Formula	Symmetry	System	Functional	Result
chalcopyrite CuAlSe2	I-42d	Pd replacing Al (PdAl), 1 out of 10	PBEsol+DMFT	largest paramagnetic-state d-shell local moment at long times 0.076 μ_B; largest equal-time local magnetic moment of any d shell 0.556 μ_B
K2CaSn2S4	C2/m	neutral Ca interstitial, 27-atom cell, from the pure elements	r2SCAN	defect formation enthalpy ΔH_f -1.4 eV